Computed values

Nb2Ni [I4/mcm] | DFT-r2SCAN (remark: metallic, and in good metals electrons carry most of the heat) | electronic thermal conductivity LσT at 300 K (Wiedemann–Franz): 13 W/(m·K) | B/G ratio: 3.08 | longitudinal speed of sound: 5.78 km s⁻¹ | shear sound velocity: 2.75 km s⁻¹ | mean sound velocity v_m: 3.10 km s⁻¹ | Debye temperature θ_D: 369 K | theoretical minimum κ_L: 1.0 W/(m·K)
sodium chromium hafnium telluride Na2CrHf2Te6 [C2/m] | r²SCAN+rVV10 | ρλ product along the least favorable axis: 687 ×10⁻¹⁶ Ω m² | degree of spin polarization of the current: 15 %
samarium copper silicide SmCu2Si2 [I4/mmm] | DFT-r2SCAN | bare Drude plasma energy: 5.24 eV | minimum unscreened plasma energy over polarizations: 5.18 eV | lowest plasmon energy ħω_pl: 16.33 eV | quasi-static Q_LSPR (−ε_1/ε_2) at 633 nm: 0.00 | opaque-surface solar absorptance α_sol: 46 % | T_vis of a 10 nm film: 28 %
strontium manganese phosphide SrMnP [P4/nmm] | r²SCAN+rVV10 | formation energy: -0.90 eV/atom
TiGeSi [Fdd2] | DFT-r2SCAN | Ge NQCC (absolute value): 43.5 MHz | frequency of the uppermost Ge NQR line: 7.22 MHz | V_zz at the Si nucleus: -3.81 ×10²¹ V/m² | asymmetry parameter η of the Si EFG tensor: 0.38
Mg14ZnAl intermetallic [Amm2] | DFT-r2SCAN | bare Drude plasma energy: 6.13 eV | minimum unscreened plasma energy over polarizations: 6.04 eV | lowest plasmon energy ħω_pl: 11.28 eV | quasi-static Q_LSPR (−ε_1/ε_2) at 633 nm: 3.0 | opaque-surface solar absorptance α_sol: 11 % | T_vis of a 10 nm film: 21 %
BaCa2MgAu4 intermetallic [R-3m] | DFT-r2SCAN | intensity reflection coefficient at 450 nm: 50 % | intensity reflection coefficient at 550 nm: 58 % | intensity reflection coefficient at 633 nm: 64 % | intensity reflection coefficient at 650 nm: 64 %
La3Y2Au3 intermetallic [Immm] | DFT-r2SCAN | ε′(633 nm): -3.0 | ε″(633 nm): 17